Crystal & Symmetry & System & Functional & Remark & Substitutional energy [eV] \\
\hline
Pt1 S1 Te1 & No. 6 & chlorine substitutional on sulfur (Cl_{S}) (site 3 of 4), substituted fraction x = 1/16 & PET-OMat-S (machine-learned potential) & doubtful: it includes the strain energy of another functional's geometry & -0.26 \\
Zr4BTe4 & C2/m & Se substituting for Te (4-fold site), 1 in 12 & DFT (PBEsol) & - & -0.72 \\